## CoPt5 (Cmmm), (100) surface, 7.7 Å film
HSE03 results
remark: doubtful: the cells may be in different spin or electronic states, so their differences needn't come from the stated change
N(E) within ~0.2 eV of E_F: 0.609 states/eV per atom
spin polarization around the Fermi energy: 5.29 %
maximum local spin moment: 2.609 μ_B

## ScZrSnC(11-20) slab (P63mc, No. 186), 6.7-Å-thick slab
PBEsol results
N(E) within ~0.2 eV of E_F: 0.685 states/eV per atom

## La6Co2Pd(11-20) slab (P-31m, No. 162), 3.5-Å-thick slab
r²SCAN results
remark: doubtful
N(E) within ~0.2 eV of E_F: 1.202 states/eV per atom

## Hf2Rh6C (Fm-3m, No. 225)
PBEsol results
N(E) within ~0.2 eV of E_F: 0.653 states/eV per atom
arithmetic mean of the Voigt and Reuss shear moduli: 117.4 GPa
VRH Young's modulus: 305.6 GPa
c11: 383.5 GPa
c12: 193.1 GPa
c44: 135.1 GPa

## PdSe(11-20) slab (R3m, No. 160), 15.9-Å-thick slab
PBEsol results
N(E) within ~0.2 eV of E_F: 0.405 states/eV per atom

## ordered Y2AgIn0.5Ga0.5(11-20) slab (R-3m, No. 166), 7.7-Å-thick slab
HSE06 results
N(E) within ~0.2 eV of E_F: 0.552 states/eV per atom

## Y5SiSe4 (I4/m), (100) surface, 18.1 Å film
LDA results
N(E) within ~0.2 eV of E_F: 0.402 states/eV per atom

## SrPdSb, (11-20)-cut slab, approximately 9 Å thick, indexed in the ordered unit cell, with As on the outermost Sb sites
PBEsol results
N(E) within ~0.2 eV of E_F: 0.787 states/eV per atom

## Ru3Co(0001) slab (P63/mmc, No. 194), 6.2-Å-thick slab
r²SCAN results
N(E) within ~0.2 eV of E_F: 1.205 states/eV per atom

## TaPtSe5 (Cmcm, No. 63), two-dimensional crystal, 1 ML
HSE06+D3(BJ) results
remark: doubtful
N(E) within ~0.2 eV of E_F: 0.131 states/eV per atom

## CuZn2Al(100) slab (I4/mmm, No. 139), 7.5-Å-thick slab
v2-sregTM results
remark: doubtful
N(E) within ~0.2 eV of E_F: 0.452 states/eV per atom

## LaPt4Zn2Al (R-3m, No. 166)
PBEsol results
N(E) within ~0.2 eV of E_F: 0.448 states/eV per atom
arithmetic mean of the Voigt and Reuss shear moduli: 36.70 GPa
VRH Young's modulus: 101.2 GPa
c11: 221.8 GPa
c12: 131.7 GPa
c13: 96.00 GPa

## Ca2Mg6Y (P6/mmm), (11-20) surface, 13.6 Å film
HSE06 results
remark: doubtful
N(E) within ~0.2 eV of E_F: 0.858 states/eV per atom

## YTe2, (100)-cut slab, thickness ~11 Å, Se replacing the outermost Te atoms
r²SCAN results
remark: doubtful
N(E) within ~0.2 eV of E_F: 0.375 states/eV per atom

## SrPdRuGe2(100) slab (I-4m2, No. 119), 8.4-Å-thick slab
PBEsol results
N(E) within ~0.2 eV of E_F: 0.468 states/eV per atom

## PdAuIn4 (P4/mmm), (101) surface, 14.9 Å film
r²SCAN results
N(E) within ~0.2 eV of E_F: 0.414 states/eV per atom

## ordered Sr1.5Ca0.5Zn, (110)-cut slab, thickness ~8 Å, Y replacing the outermost Ca atoms
WC results
N(E) within ~0.2 eV of E_F: 0.886 states/eV per atom

## Ni3Cu4(100) slab (C2/m, No. 12), 12.3-Å-thick slab
BEEF-vdW results
N(E) within ~0.2 eV of E_F: 0.873 states/eV per atom

## Na2IrO4 (C2/m), (001) surface, 5.2 Å film
vdW-DF-cx results
N(E) within ~0.2 eV of E_F: 0.652 states/eV per atom
spin polarization around the Fermi energy: 95.76 %
maximum local spin moment: 0.440 μ_B

## HfZr5In6 (Immm), (001) surface, 13.2 Å film
HSE06 results
N(E) within ~0.2 eV of E_F: 0.582 states/eV per atom

## Nb3CrAl2C2 (P3m1, No. 156)
PBEsol results
N(E) within ~0.2 eV of E_F: 0.436 states/eV per atom
arithmetic mean of the Voigt and Reuss shear moduli: 122.3 GPa
VRH Young's modulus: 301.1 GPa
c11: 335.9 GPa
c12: 97.80 GPa
c13: 126.5 GPa

## MgZrNi2(010) slab (Amm2, No. 38), 10.1-Å-thick slab
PBEsol results
N(E) within ~0.2 eV of E_F: 0.815 states/eV per atom

## La4Zn2In (R-3m), (10-11) surface, 8.9 Å film
HSE03 results
N(E) within ~0.2 eV of E_F: 0.728 states/eV per atom

## Nb2TiMoC4(100) slab (I-4m2, No. 119), 11.0-Å-thick slab
HSE06 results
N(E) within ~0.2 eV of E_F: 0.318 states/eV per atom